First-principles data

When Fe3InSn2 (P6/mmm, #191) is calculated with mTASK, the magnetization M is 0.0 μ_B/atom.
We ran r²SCAN on SrMnSn (P4/nmm, #129) (at 1.5 GPa) and found that its magnetization M is 0.0 μ_B/atom.
When Co5O8 (F-43m) is calculated with PBEsol+SOC, the magnetization M is 0.4 μ_B/atom.
We ran r2SCAN+rVV10 on Rh4NiPt5 (P3m1, #156) and found that its magnetization M is 0.8 μ_B/atom.
We ran GGA-PBEsol on ZnCdMnNbO6 (P1, #1) (spins ferromagnetic) and found that its magnetization M is 0.4 μ_B/atom.
We ran GGA-PBEsol on La2Fe2O3S2 (I4/mmm, #139) (spins alternating (101) planes) and found that its magnetization M is 0.0 μ_B/atom.
When PtCo3 (Pm-3m, #221) (-0.8% biaxial strain in the (110) plane) is calculated with r²SCAN, the magnetization M is 1.6 μ_B/atom.
We ran GGA-PBEsol on Ba3RuO6 (C2/m, #12) and found that its magnetization M is 0.2 μ_B/atom.
When Ti5Ru3 (Im-3m, #229) is calculated with mBEEF, the magnetization M is 0.4 μ_B/atom.
We ran r2SCAN+D3(BJ) on Hf2VS4Te2 (P3m1, #156) and found that its magnetization M is 0.1 μ_B/atom.
When FeMnSe3 (P21/m, #11) is calculated with GGA-PBEsol, the magnetization M is 0.8 μ_B/atom.
We ran GGA-PBEsol on ZrTiMn2Co2 (Imm2) and found that its magnetization M is 0.3 μ_B/atom.